RPBE//rev-vdW-DF2 run on Al/Ru-terminated RuAl(110) with adsorbed Ru(PF3)4 (remark: the same calculation in rev-vdW-DF2 missed its lab check; some starts fell apart, so it may be short-lived) finished: formation energy (reference phases: Ru(s), HF(g), PH3(g), H2(g)) = -6.02 eV
RPBE on rescaled r2SCAN geometries run on trigonal Pt2Al3 intermetallic (P-3m1), freestanding 1.9 nm (10-10) film, 16 atomic layers, Al-terminated on both sides, T = 300 K, transport along [0001] (remark: not checked against measurements) finished: ballistic conductance per unit width = 6.22 G₀/nm, ballistic conductance per unit cross-sectional area = 0.251 ×10¹⁵ S/m², area-normalized ballistic conductance relative to bulk = 0.777, ratio of electrical conductivity to that of the bulk for a common constant relaxation time = 0.644
RPBE//rev-vdW-DF2 run on reaction Ir(MeCp)(chd)* → Ir(chd)* + (MeCp)* on Ir(211), chd: 1,3-cyclohexadiene (remark: an adsorbate's ring lies on the surface, and has nearly left its metal) finished: activation barrier relative to the adsorbed reactant = 0.74 eV
rev-vdW-DF2 run on a bilayer of SnSSe (Se-Sn-S from the bottom) on ZrS2 in AbC AbC stacking, sites lettered from the bottom, anions in capitals, strained to a common lattice (remark: not checked against measurements) finished: electrostatic potential difference (vacuum above minus vacuum below) = -302.8 mV, rigid-layer shear (C) mode frequency = 17.2 cm^-1, out-of-plane rigid-layer mode frequency = 35.5 cm^-1
PBE0-D3(BJ)//ωB97X-D3(BJ) run on gas-phase fragmentation of BCl2(NC4H8) into separated NC4H8⁺ (isomerized) and BCl2⁻ ions by inelastic electron scattering, ligand: pyrrolidino (remark: not checked against measurements) finished: 0 K thermochemical threshold energy = 9.34 eV
harmonic transition-state theory on r2SCAN+rVV10//rev-vdW-DF2 run on reaction Ru(C6H6)(tmm)* → Ru(C6H6)* + tmm* on Ru(0001) precovered with 10.1 H per nm², 1.59 nm² cell, tmm: trimethylenemethane (remark: the same calculation in rev-vdW-DF2 missed its lab check on clean surfaces' barriers; the barrier may be too high, as the path starts above the reactants' lowest state; the search may have missed a lower arrangement of the layer; the path may rise further; any barrier to entering the layer is left out; only an estimate, as no saddle converged; may be too fast, as any rise to the separated fragments isn't counted) finished: log10 of the reactive sticking coefficient at 300 °C, neglecting site blocking by the layer = 0.0
r2SCAN+rVV10 run on surface obtained from the bare (111) face of bixbyite-structured In2O3 by exchanging 5.1 O per nm² for 2 F apiece, in-plane supercell area: 1.78 nm2 (remark: a rebuilt layer, which a real surface needn't reach) finished: initial-state mean Bader charge of the surface indium atoms that go on to bond 2 added F = 1.91 e, Q_Bader (mean, after modification) of surface In bonded to 2 added F = 2.02 e, initial mean bond distance to back-bonded O neighbors, intact bonds, for surface In that takes up 2 added F = 2.176 Å, mean bond distance from surface In carrying 2 added F to its back-bonded O neighbors, intact bonds, after modification = 2.175 Å
rev-vdW-DF2 run on elementary step HCOOH* → CHOH* + O* on (CH3)3CN-covered Mo(110) with 1.7 preadsorbed (CH3)3CN per nm², periodic surface cell of 1.75 square nanometres (remark: not checked against measurements) finished: reaction energy for separately adsorbed reactants and products = -1.21 eV
PBEsol (partly with r2SCAN force constants) + T-matrix and Boltzmann transport run on zinc-blende AlAs (F-43m), Ge on As's site, charge +1, 2 unpaired electrons, no free-carrier scattering (remark: the same calculation in r2SCAN missed its lab check on dopants that give free carriers; the defect's scattering is probably a little low; leaves out scattering by the defect's spin or reorientation; rough, as its electronic state depends on the k-points; sensitive to a small gap between the defect's levels) finished: 300 K lattice thermal conductivity at a defect density of 1E17 cm-3 = 70.4 W m⁻¹ K⁻¹, lattice thermal conductivity at room temperature for a defect concentration of 1 × 10¹⁸ cm⁻³ = 69.2 W m⁻¹ K⁻¹, lattice thermal conductivity at room temperature for a defect concentration of 1 × 10¹⁹ cm⁻³ = 60.2 W m⁻¹ K⁻¹, kph (300 K, defect conc. 1e20 cm⁻³) = 32.8 W m⁻¹ K⁻¹, lattice thermal conductivity at room temperature for a defect concentration of 1 × 10²¹ cm⁻³ = 11.6 W m⁻¹ K⁻¹
r2SCAN+rVV10 run on Cu(111) (clean surface), C atom (bonded to O and Co, and to Cu of the surface; one of 4 alike) of intact adsorbed dicobalt hexacarbonyl tert-butylacetylene, surface coverage 0.67 nm⁻² (remark: partly dissociated, with a bond stretched by over 18%) finished: d(C–O) = 1.16 Å, d(C–Co) = 1.78 Å, C(adsorbate)-Cu(surface) bond distance = 2.10 Å, vertical offset Δz from the highest non-H atom of the pre-adsorption surface = 2.2 Å
PBEsol run on otherwise H-saturated Si(110) surface, band of the symmetric Ge-H stretch of GeH3 bonded to Si (mixed with the symmetric Ge-H stretch of GeH3 bonded to Ge; one mode per cell) at the reacting site after the step Ge2H6(g) → GeH3* + GeH3* (at two bonded surface atoms (bare Si and bare Ge)), slab model with a cell area of 1.3 nm² (remark: not checked against measurements; the product may have lower forms; rough, from few k-points) finished: infrared intensity per cell, sum of the two in-plane polarizations = 26 km/mol
PBEsol on HSE06 geometries run on monoclinic HfO2 (P21/c), Al on Hf's site next to Ti on Hf's site, charge 0, spin 1/2, about C1 symmetry, nucleus: Al with 6 O at 1.85 to 2.10 Å, part of the defect, 2.1 Å from the atom with the most spin (remark: a lower, rearranged state exists; the isotropic part lacks core polarization) finished: isotropic component of the aluminum-27 hyperfine interaction = -15.3 MHz, axial part b of the aluminum-27 hyperfine interaction (A∥ = A_iso + 2b) = 0.51 MHz
RPBE//rev-vdW-DF2 run on Ti(CH3)Cl3 adsorbed on the N(CH3)2-precovered, Si-terminated C54-TiSi2(111) surface (3.7 N(CH3)2/nm²), periodic surface cell of 1.36 square nanometres (remark: the same calculation in rev-vdW-DF2 missed its lab check on clean surfaces) finished: adsorption energy (negative values indicate binding) = 0.06 eV
r2SCAN+rVV10 run on one Pt adatom on 4H-polytype SiC(0001) with every top Si capped by one H (remark: this method missed its lab check on metal adatoms; it has partly or wholly broken a bond of the surface) finished: atomic adsorption energy with respect to the isolated atom (negative means binding) = -4.277 eV
HSE06 ΔSCF on r2SCAN geometries run on low-density non-crystalline InGaZnO4 (mass density 4.75 g/cm³), In atom (with a share of the trapped electrons; neighbours O at 2.07, 2.30 and 2.31 Å; nearest metal In at 2.80 Å; 1.41 Å from the defect) at an O vacancy with one H 3.0 Å away (charge -1; as H on metal; the missing O was bonded to 2 In and 1 Zn; the metals nearest to the vacant site are In at 1.4 Å, In at 2.4 Å, Zn at 2.6 Å, Ga at 3.1 Å and In at 3.7 Å) (remark: not checked against measurements; a learned potential made the glass; metals trap two of the electrons, and in HSE06 such forms are almost never as stable as charge +1; without the cell's charged background, about 0.2 eV higher per unit of positive charge) finished: ΔEB(In 3d) with respect to the pristine-film In average = -0.51 eV
r2SCAN+rVV10 run on (101) surface of α-cristobalite SiO2 with 4.9 Q³ silanols/nm², band of the O-H stretch of hydrogen-bonded OH bonded to Si (the 4th highest in wavenumber of 4 such; one mode per cell) at the reacting site before the step Si-O-H* + HfCl4 → Si-O-HfCl3* + HCl (earlier: SiCl4 binds at O-H and loses Cl as HCl, then H2O replaces the grafted group's Cl with OH, releasing HCl (three times)), slab model with a cell area of 1.6 nm² (remark: such values missed their lab check in r2SCAN+rVV10; rough for a hydrogen-bonded group) finished: ν_anh (Morse estimate) = 3184 cm^-1
HSE06 run on rutile SnO2, Cu on the Sn site, 0 charge state, S = 3/2, near-C2v symmetry (remark: the ground state is unsure) finished: total spin population on the Cu atoms = 1.09 electrons, total spin population on the O atoms = 1.92 electrons, total spin population on the Sn atoms = -0.01 electrons
harmonic transition-state theory on r2SCAN+rVV10//rev-vdW-DF2 run on WO2Cl2* dissociation to WOCl2* + O* on the (112) face of Si-terminated tetragonal WSi2 carrying 4.0 N(CH3)2 per nm², periodic surface cell of 1.24 square nanometres (remark: the same calculation in rev-vdW-DF2 missed its lab check on clean surfaces' barriers; the surface itself rearranges; the layer rearranges into a higher form than its reference, and a lower one may exist; may be too fast, as any rise to the separated fragments isn't counted) finished: log10 k_fwd (s⁻¹) at 200 °C = 1.8, log10 k_fwd (s⁻¹) at 300 °C = 3.7, log10 k_fwd (s⁻¹) at 400 °C = 5.1
r2SCAN+rVV10 with HSE06 band edges run on triclinic Ge4SeS3 (P-1), Cr on the Ge site, ordered alloy, Wyckoff position 2i with 2 S and 1 Se neighbors at an average distance of 2.48 Å (remark: a further charge may be stable; this method missed its lab check) finished: highest stable charge state = 1 e, lowest value of q among the stable charge states = -1 e
r²SCAN run on beta-Si3N4, C on the N site paired with C on the N site, most stable geometry for each charge state (remark: not checked against measurements) finished: relaxation volume ΔV_rel of the 0 charge state = 4.2 Å³, slope of the defect formation energy versus biaxial strain in the (001) plane (tensile positive) for charge state 0 = -310 meV/%, ∂E_form/∂ε for [100] uniaxial loading with free lateral relaxation, tensile strain positive, charge 0 = -90 meV/%
PBE0-D3(BJ)//ωB97X-D3(BJ) run on gas-phase ligand exchange Mo((CH3)3CN)2Cl2 + Si2H6 → MoH((CH3)3CN)2Cl + SiH3SiH2Cl (remark: not checked against measurements) finished: enthalpic barrier at 298 K from infinitely separated reactants along the singlet reaction path = 70.0 kJ mol⁻¹
HSE06 on r2SCAN geometries run on amorphous oxide with a metal composition of In:Ga:Zn = 5:1:6, Zn atom (bonded to 3 O and 1 H; to 4 O without the defect; 1.74 Å from the defect) at an O vacancy holding two H (charge 0; as two H on metals; the missing O was bonded to 4 Zn; nearest metals Zn at 1.9 Å, Zn at 1.9 Å, Zn at 1.9 Å, Zn at 2.2 Å and Ga at 3.5 Å) (remark: such values missed their lab check; a learned potential made the glass) finished: ⁶⁷Zn NMR quadrupolar coupling parameter C_Q = -21.7 MHz
r²SCAN run on w-AlN, H at an interstitial site paired with Sc on the Al site, most stable geometry for each charge state (remark: not checked against measurements) finished: E(1-/1+) - E_VBM = 2.59 eV, linear pressure coefficient of ε(+1/-1) − E_VBM = 5 meV/GPa, ∂(E_CBM − ε(+1/-1))/∂P = 37 meV/GPa
ωB97X-D3(BJ) run on gaseous SiF2(OH)2 finished: electric dipole moment = 2.41 D